Computed values

compound & space group & system & theory & remark & result \\
\hline
cubic ordered PtAl$_{0.75}$Ga$_{0.25}$Ge & P$\bar{4}$3m & - & GGA-PBEsol & - & V/N 17 Å3/atom \\
tetragonal ordered Sr$_{0.5}$Ca$_{1.5}$Zn & P4mm & - & GGA-PBEsol & - & C33 35.43 GPa; C44 16.20 GPa; Poisson's ratio (Voigt–Reuss–Hill average) 0.234; isotropic aggregate V$_P$ 3.871 km s⁻¹; polycrystalline shear wave velocity 2.282 km s⁻¹; Θ$_D$ (elastic) 241.1 K \\
tetragonal MgZr$_4$Cu & P4/mmm & - & r²SCAN+SOC & - & V/N 21 Å3/atom \\
rhombohedral NaLaS$_2$ & R$\bar{3}$m & - & GGA-PBEsol & - & ΔH$_f$ -1.9 eV per atom \\
tetragonal ScGeS & P4/nmm & - & MACE-MPA-0 (machine-learned potential) & - & V/N 18 Å3/atom \\
tetragonal ordered Ti$_{1.5}$Hf$_{0.5}$In & P4/mmm & - & GGA-PBEsol & - & wavenumber of the lowest-lying optical phonon at the Brillouin zone centre (negative if imaginary) 68.44 cm^-1; ρ$_{ab}$ (phonon-limited, 300 K) 24.78 μΩ cm; λ$_{ep}$ 0.352; electronic mean free path ℓ at 300 K 4.573 nm \\
NaGaAs & C2/m & -2% biaxial strain in the (001) plane & r²SCAN & without LO-TO splitting & highest phonon wavenumber at q = 0 (without LO–TO splitting) 275 cm^-1 \\
tetragonal FeMn$_4$ & I4/m & at 8 GPa & GGA-PBEsol & - & DOS within ~0.4 eV of E$_F$ 1.253 states/eV per atom; maximum phonon frequency at Γ (simulation cell) 300.3 cm^-1; largest local spin magnetic moment μ$_{spin}$ 1.084 Bohr magnetons \\
orthorhombic Ag$_2$CdSiS$_2$Te$_2$ & Fmm2 & - & HSE & - & ρ 5.208 g/cm³; average distance from each atom to its closest neighbor 2.412 Å; unit cell dimension a 8.241 Å; b 8.655 Å; c-axis lattice parameter 12.08 Å; average bond length from Ag to its 4 closest atoms 2.685 Å \\
monoclinic NbMo$_3$Al$_4$ & Pm & - & r²SCAN & without LO-TO splitting & highest phonon wavenumber at q = 0 (without LO–TO splitting) 374 cm^-1 \\
Ga5PSb4 & R3m & - & r²SCAN+SOC & - & ΔH$_f$ -0.2 eV per atom \\
cubic MgYAuAg & F$\bar{4}$3m & - & LDA & - & V/N 19 Å3/atom \\
tetragonal Zr$_8$MgAl & P4/m & - & HSE & - & wavenumber of the lowest-lying optical phonon at the Brillouin zone centre (negative if imaginary) 82.62 cm^-1 \\
Na2MoBr6 & R-3 & -3% uniaxial strain along [11-20] & r²SCAN & - & magnetization M 0.2 μB per atom \\
triclinic InAu$_2$AsS$_4$ & P1 & - & r²SCAN & - & calculated bandgap energy 1.8 eV \\
YScRuAg & P4mm & - & HSE & - & DOS within ~0.2 eV of E$_F$ 0.423 states/eV per atom; average electron speed at the Fermi level 6.010 10⁵ m/s \\